{"compound": "Y6Zn3AlGa2", "space_group": "Immm", "method": "DFT-PBEsol", "heat of formation [eV atom⁻¹]": -0.5}